Computed values

We ran r2SCAN meta-GGA on CdSnAsP in I212121 and found that its formation energy is -0.19 eV/atom.

We ran r2SCAN meta-GGA on a neutral Mo vacancy (V_Mo) in MoAl5 intermetallic in P6_322, hexagonal (48-site supercell) and found that its mean outward shift of the defect site's first shell of neighbours is 0.006 Å and its largest shift of a host atom is 0.054 Å.

We ran optB88-vdW on a neutral Hf-on-Ta antisite defect (Hf_Ta) in hafnium tantalum silicide (HfTaSi2) in P4/mmm, tetragonal (32-site supercell) and found that its density of states within about 0.4 eV of the Fermi level is 0.472 states/eV per atom.

When a (10-11) slab of calcium zinc antimonide (CaZn2Sb2) (roughly 14 angstroms thick) is calculated with r2SCAN meta-GGA, the theoretical smallest direct gap is 0.774 eV.